BiZr(001) surface (space group P4/nmm, tetragonal), 12.6 Å film
functional: SG4
γ_surf: 0.4 J m⁻²

Ge2Si2Ti5W(100) surface (space group Cmmm, orthorhombic), 7.1 Å film
functional: HSE06
remark: doubtful: it includes the strain energy of another functional's geometry
γ_surf: 2.0 J m⁻²

Fr2SnI4 (space group I4/mmm), (100) surface, 6.1 Å film
functional: MS0
remark: doubtful: it includes the strain energy of another functional's geometry
γ_surf: 0.1 J m⁻²

AlB2(11-20) surface (space group P6/mmm, hexagonal), 7.5 Å film
functional: r2SCAN+D3(BJ)
remark: doubtful: it includes the strain energy of another functional's geometry
γ_surf: 2.5 J m⁻²

AlNbCN (space group P3m1), (11-20) surface, 6.4 Å film
functional: PET-MAD-S 1.6 (machine-learned potential)
γ_surf: 1.9 J m⁻²

Ru3W(100) surface (space group I4/mmm, tetragonal), 9.5 Å film
functional: HSE06
remark: doubtful: it includes the strain energy of another functional's geometry
γ_surf: 3.4 J m⁻²

Ca3Co4Ga2(110) surface (space group C2/m, monoclinic), 7.6 Å film
functional: HSE06
remark: doubtful: it includes the strain energy of another functional's geometry
γ_surf: 1.0 J m⁻²

Fe4RhZr5(110) surface (space group P4/mmm, tetragonal), 8.9 Å film
functional: PBEsol
γ_surf: 2.1 J m⁻²

AuPdSb2(10-10) surface (space group P-3m1, trigonal), 7.4 Å film
functional: MACE-MPA-0 (machine-learned potential)
γ_surf: 0.4 J m⁻²

BaPtGa (space group P4/nmm), (100) surface, 9.3 Å film
functional: HSE06
remark: doubtful: it includes the strain energy of another functional's geometry
γ_surf: 0.6 J m⁻²

Pt4Rh(0001) surface (space group R-3m, rhombohedral), 11.2 Å film
functional: HSE06
remark: doubtful: it includes the strain energy of another functional's geometry
γ_surf: 1.4 J m⁻²

RbKAuAs (space group Ama2), (110) surface, 12.1 Å film
functional: vdW-DF3-opt1
remark: doubtful: it includes the strain energy of another functional's geometry
γ_surf: 0.6 J m⁻²